Computed values

ZnNiPt2O6 in Cmmm, orthorhombic by HSE06 -> computed lowest direct bandgap 2.78 eV, computed band-gap energy (incl. SOC) 2.56 eV
La6AgGa in I4/mmm, tetragonal by r²SCAN -> magnetization M 0.00 μB/atom
Rb4IrO4 in C2/m, monoclinic by r²SCAN -> m*_h,a 8.8 m0, effective hole mass parallel to b 19 m0
Er3Os4Ge13 in Pm-3n by r²SCAN -> Fermi-level DOS projected onto Er 5d orbitals (per eV per Er atom) 0.28, Fermi-level DOS projected onto Os 5d orbitals (per eV per Os atom) 0.43, Fermi-level DOS projected onto Ge 4s orbitals (per eV per Ge atom) 0.027, Fermi-level DOS projected onto Ge 4p orbitals (per eV per Ge atom) 0.25